SevenNet-0+D3(BJ) (machine-learned potential) gives lithiotantite (LiTa3O8) an incompressibility of 105 GPa.
EV93 gives a (100) film of BaSr8Ca4 (about 7 Å thick (on the ordered crystal's own axes), with Eu for the outermost Ca) a calculated band gap of 0.00 eV.
HISS+SOC predicts that a (100) surface slab of CaPtAl (≈7-Å-thick layer) has a work function φ of 4.22 eV.
optB88-vdW gives Tl substituting for Ga in Zr2Pt2GaBi (space group I-42d) (1 in 4) (remark: doubtful: it includes the strain energy of another functional's geometry) a ΔE_sub of 1.05 eV.
PBEsol+DMFT gives FeIr4Rh3 (space group C2/m, no. 12) a largest local d moment surviving at long times in the paramagnet of 2.354 μB and a maximum equal-time d-shell moment of 2.703 μB.
PBEsol gives the (11-20) surface of GaAl3P3As (space group P3m1) (7.8 Å film) a surface energy of 0.81 J/m2.
r²SCAN gives the (001) surface of MgRhIn2 (space group Cmcm, no. 63) (thickness t = 16.8 Å) a surface energy of 1.03 J/m2.
r²SCAN predicts that the (100) surface of Ag2Zn3Ga2 (space group C2/m, no. 12) (thickness t = 13.0 Å) has an average nearest-neighbor distance of 2.674 Å, a geometric slab thickness excluding atomic radii of 11.69 Å and a minimum distance between any two atoms of 2.556 Å.
PBEsol predicts that Mg2ScWO6 (space group R3, no. 146) has a N(E) within ~0.4 eV of E_F of 0.537 states/eV per atom.
r²SCAN predicts that a neutral S vacancy (Vac(S)) (next to 2 In, 1 Mg and 1 V) in Mg2VIn3S8 (space group R-3m, no. 166) (cell size N_atoms = 28) has a N(E) within ~0.4 eV of E_F of 0.189 states/eV per atom, a spin polarization P close to the Fermi level of 94.45 %, a total spin magnetic moment of the cell of 5.982 μB and a largest on-site spin moment of 2.461 μB.
HSE12 gives substitutional Y on the Ru site (Y(Ru)) in CsCl-type TiRu (1-in-16 replacement) a N(E) within ~0.4 eV of E_F of 0.288 states/eV per atom.
HSE06 predicts that a (010) film of LuYO4 (about 7 Å thick (on the ordered crystal's own axes), with Sc for the outermost Lu) has a calculated lowest direct band-gap energy E_dir of 4.141 eV.
r²SCAN predicts that the (100) surface of PbO2 (space group Pnma) (4.1 Å film) has a surface energy of 0.62 J/m2.
rev-vdW-DF2 predicts that the (010) surface of HfPdSi (space group P2_1/m, no. 11) (thickness t = 3.9 Å) has an ionisation energy of 4.71 eV.
r²SCAN gives LaPd4Al3 (space group C2/m) a N(E) within ~0.4 eV of E_F of 0.442 states/eV per atom.
r²SCAN gives substitutional Cr on the Fe site (Cr(Fe)) in Sc2Fe3Ir (space group P6_3/mmc, no. 194) (1-in-18 replacement) (remark: doubtful) a N(E) within ~0.4 eV of E_F of 0.866 states/eV per atom, a spin polarization P close to the Fermi level of -2.71 %, a total spin magnetic moment of the cell of 3.57 μB and a largest on-site spin moment of 2.722 μB.
HSEsol gives a neutral Y vacancy (V(Y)) in MgY3Sc3Se8 (space group R-3m, no. 166) (cell size N_atoms = 30) a N(E) within ~0.4 eV of E_F of 0.227 states/eV per atom.
PBEsol predicts that the (100) surface of IrCuZnGa (space group I-4m2, no. 119) (thickness t = 3.8 Å) has a N(E) within ~0.2 eV of E_F of 0.384 states/eV per atom.
PET-MAD-S 1.6 (machine-learned potential) predicts that Y6PbGeC2 (space group Fm-3m, no. 225) has a ΔE_f of -0.73 eV/atom.
AM05 gives the (100) surface of FePt2Ni (space group I-4m2, no. 119) (thickness t = 5.6 Å) a work function φ of 4.78 eV.
PBEsol gives neutral interstitial As (As(i)) in Ga5Al2As5Sb2 (space group P1, no. 1) (relative to the pure elements, supercell of 28 atoms) a defect formation energy of 2.53 eV.
r2SCAN+rVV10 predicts that As substituting for S (site 2 of 3) in Ge8S3Se5 (space group Pm) (1 in 6) has a ΔE_sub of 1.60 eV.
LDA predicts that the (100) surface of FeIr2Rh (space group I4/mmm) (7.6 Å film) has a N(E) within ~0.2 eV of E_F of 1.288 states/eV per atom, a spin polarization P close to the Fermi level of -3.75 % and a largest on-site spin moment of 2.955 μB.
r²SCAN predicts that substitutional Se on the Sb site (Se(Sb)) in Al3BP3Sb (space group Amm2, no. 38) (1-in-4 replacement) has a calculated max. energy gap near E_F of 0.841 eV and a calculated HOMO-LUMO gap of 0.000 eV.